Calculations on SiC [Imm2, orthorhombic] with GGA-PBEsol yield a frequency of the lowest Γ-point optical mode (negative values denote imaginary frequencies) of 242.7 cm-1, an average lattice thermal conductivity at 300 K of 199.9 W m⁻¹ K⁻¹ and a κl,avg (300 K, no isotope scattering) of 216.7 W m⁻¹ K⁻¹. In experiments on SiC (4H, P63mc), the thermal conductivity is 490 W/(m K) (300 K).
Calculations on Sn2ZrY3 [P-4m2, tetragonal] with PET-OMAD-S (machine-learned potential) yield a polycrystalline shear modulus in the Voigt-Reuss-Hill approximation of 32.34 GPa, a modulus of elasticity (Hill average) of 83.12 GPa, an elastic stiffness constant C11 of 95.62 GPa, an elastic stiffness constant C12 of 56.12 GPa, an elastic stiffness constant C13 of 34.86 GPa and an elastic stiffness constant C33 of 139.0 GPa.